Computed values

| crystal | symmetry | functional | result | lab value |
|---|---|---|---|---|
| Cs2SnVBr6 | Fm-3m | r2SCAN+U+rVV10 | volume per atom 34.0 Å^3/atom | - |
| Ti3Nb2Tc | Cmmm | r²SCAN | net spin moment 0.00 μB per atom | - |
| beta-TeO2 | Pbca | HSE06, on the structure from r2SCAN, of the electrons alone, at long wavelengths | Δn (HSE06) 0.290; HSE06 refractive index 2.075 | size of the birefringence = 0.35 (tellurite, single crystal, at 671 nm), refractive index = 2.18 (tellurite, orthorhombic, at 671 nm) |
| RbAuF6 | R-3 | r²SCAN | formation energy per atom -1.65 eV atom⁻¹ | - |